Simulation summary

silicon–carbon bond cleavage by the F⁻ ion in water for SiC or SiCO modeled as the cluster SiF3-CH(SiH3)2, 3 additional explicit H₂O, etchant at 1 mol L⁻¹, associative reaction path by B3LYP-D4/C-PCM (remark: this method missed its lab check) => free energy difference at 25 °C between the two points that fix the ωB97M-V barrier (upper minus lower) 130.3 kJ mol⁻¹
Ag substituted at the Ti position in non-crystalline TiN, averaged over the different sites by DFT (r2SCAN) (remark: not checked against measurements; a learned potential made the glass; some hops differ from the host atom's; sites were chosen for an easy hop of the host's atom) => impurity–vacancy binding energy with a neighboring V_Ti (positive values mean attraction) -0.15 eV
reaction CoCp(CO)2* → Co(cyclo[CCHCHCHCH])(CO)2* + H* on Si-terminated CoSi2(111) precovered with 16.1 Si per nm², simulation cell of 1.49 nm² in the surface plane by RPBE//rev-vdW-DF2 (remark: the barrier may be too high, as the path starts above the reactants' lowest state; the barrier may be too low, as DFT didn't follow the whole path; the reactant is unbound in this method, so this means little) => forward barrier E_a,fwd, referenced to the adsorbed reactant 0.94 eV
Si0.5Ge0.5(100)-(2×1), with one H on each dimer atom, after replacing 3.3 H per nm² by Br, removal of one surface atom as SiBr(g), 1.23 nm² cell by RPBE//r2SCAN+rVV10 (remark: not checked against measurements; an upper bound; one random arrangement of the alloy) => lowest removal energy found among the sites, with any ligands supplied by the surface 4.49 eV
alpha-quartz SiO2 [P3_221], (V_O–V_Si) defect complex, charge +1, spin 1/2, about C1 symmetry, nucleus: O with 2 Si at 1.59 to 1.64 Å, 3.52 Å from the atom with the most spin by hybrid DFT (HSE06) (remark: this charge is never the stable one) => p-orbital spin population in the atom's PAW sphere 0.031 electrons
gas-phase reaction SbEt3 + H2O → SbEt2(OH) + C2H6 by r2SCAN-D4//PBE0-D3(BJ) (remark: not checked against measurements; the barrier from the reactants' complex may be much higher) => one-step activation enthalpy at 298 K relative to the separated reactants 160.8 kJ mol⁻¹
gaseous Pd(allyl)2⁺, doublet, cation of: bis(allyl)palladium by ωB97X-D3(BJ) => ZPE correction 3.844 eV
complex formation in water (C3H5O3⁻ + [Fe(H2O)6]³⁺ ⇌ [Fe(C3H5O3)(H2O)4]²⁺ + 2 H2O), ligand, in any protonation state: L-lactate by PBE0-D3(BJ)/SMD//B3LYP-D4 with no outer waters (remark: the same calculation in ωB97M-V/SMD missed its lab check; the method's mean absolute error on like measurements is 8.8 log units) => log10 of the complex formation constant at 25 °C 15.6
interstitial Cu in amorphous Hf2Si2O5N2, most stable site in each amorphous cell, cell-averaged by r2SCAN+rVV10 on r2SCAN geometries (remark: not checked against measurements; a learned potential made the glass) => (2+/+) double donor level above the valence band 0.56 eV, (+/-) transition level above the valence band 2.37 eV
F interstitial in amorphous Ga-Zn-O (Ga:Zn = 1:5), at a site where it rests at charge -1 as a fluoride ion, with F bonded to Zn at 2.09 Å, Zn at 2.20 Å, Zn at 2.31 Å, Zn at 2.42 Å, Fermi level at the conduction band minimum, against ½F2 by hybrid DFT (HSE06) (remark: a learned potential made the glass; not checked against measurements; one site in one model) => formation energy of the defect in the -1 charge state -3.63 eV
ClF3 on amorphous InGaZnO4 with 6.9 OH/nm², coverage 0.86 per nm², reacted: split into OF2Cl (with O from the surface, on In) and F (on In), 1 Cl-F bond opened by RPBE-D3//r2SCAN+rVV10 (remark: not checked against measurements; one small patch, and a learned potential made the glass; the surface is metastable, as it has a lower form; other products may be lower) => adsorption energy of the reacted state relative to the gas-phase molecule (negative if exothermic) -2.06 eV
wurtzite GaN with Ca on 16.7% of the cation sites and Ti on 16.7% of the cation sites, (0001) film at 0% biaxial strain, one quasi-random Ga32Ca8Ti8N48 cell by DFT (PBEsol) (remark: not checked against measurements) => basal-plane static dielectric constant at fixed strain 12.42, static dielectric constant parallel to c at constant strain, ε_∥^S 14.77
electron-impact fragmentation of IrCl3(NH2) gas into the cation IrCl2(NH2)⁺ and the atomic anion Cl⁻ by r2SCAN-D4//ωB97X-D3(BJ) (remark: not checked against measurements) => thermodynamic threshold energy at 0 K 7.39 eV
Ru at the Cu(111)‖3C-SiC(111) coincidence interface, SiC being Si-terminated, area per solute 0.72 nm², supercell with 13:9 surface cells, rotation angle 13.9°, in-plane strains in SiC of -1.4% and -1.4% by RPBE (remark: the same calculation in r2SCAN missed its lab check; an idealized interface, with no sites tried inside the SiC; the conductor would break within itself first; includes a transfer of charge that parted faces wouldn't have) => change in Griffith work of interfacial separation per solute atom (Rice-Wang, negative if embrittling), solute on the SiC fracture surface -0.15 eV
the gas-phase dissociative electron attachment e⁻ + Ru(C2H4) → Ru⁻ + C2H4 by ωB97M-V//ωB97X-D3(BJ) (remark: not checked against measurements; an atom's spin-orbit lowering may be too small) => thermodynamic threshold energy at 0 K 0.61 eV
gas-phase dissociation Hf(NMe2)2(OH)2 → Hf(NMe2)2(OH) + OH by B2GP-PLYP-D3(BJ)//ωB97X-D3(BJ) (remark: not checked against measurements) => BDE at 0 K 5.74 eV